Calculated properties

Crystal  Space group  Case  experiment  Functional  Result
Ta2NbN5  Cmcm  -  -  r2SCAN meta-GGA  theoretical least direct gap 1.43 eV; theoretical band gap with spin-orbit coupling 1.38 eV
BaCu3NbO5  P1  no spin  -  r2SCAN meta-GGA  volume 14.3 Å³/atom
manganese bismuth (MnBi)  P4/nmm  -  MnBi (low-temperature phase (LTP), P63/mmc): saturation moment per atom = 1.9 μB (low temperature, approximate, magnetometer)  r2SCAN+rVV10  net magnetic moment 2.00 μB/atom
FeSc2RuTe6  Pm  -  -  r2SCAN+rVV10  density 6.67 g/cm³; energy above competing phases 68 meV/atom; cohesive energy 4.30 eV/atom; states at Fermi level 0.12 per eV per atom
CoIr2Be  P4/mmm  -  -  r2SCAN meta-GGA  formation energy -0.24 eV/atom
Cr2CoGa2  I4/mmm  -  -  BEEF-vdW  largest atomic moment 1.37 μB; magnetisation 0.00 T; size of the spin polarisation at Fermi level 0.00 %; lead of parallel spins over the best other order -15 meV per magnetic atom
Ta3B  R-3c  -  -  r2SCAN meta-GGA  formation energy -0.14 eV/atom
Fe7Si(211) surface  Pm-3  -  -  r2SCAN meta-GGA  surface energy 2.08 J/m2
CaAuGaO4  P2_1/c  -  -  PET-MAD, harmonic, on a structure that the potential relaxed and DFT didn't  lowest optical phonon at Γ (negative if imaginary) by a learned potential 73 cm⁻¹; highest phonon at Γ without the LO shift by a learned potential 682 cm⁻¹; lowest phonon among the waves that double the cell (negative if imaginary) by a learned potential 48 cm⁻¹; most imaginary phonon (negative, or 0 if there is none) by a learned potential 0 cm⁻¹; top of the phonon spectrum by a learned potential 687 cm⁻¹; mean phonon frequency by a learned potential 344 cm⁻¹
PtGe3  Pm-3m  -  -  r2SCAN meta-GGA  volume 18.3 Å³/atom
TiSbS3  Pnma  no spin  -  optB86b-vdW  density 4.28 g/cm³; states at Fermi level 0.597 per eV per atom
SrCoPd  P4mm  -  -  r2SCAN meta-GGA  volume 20.4 Å³/atom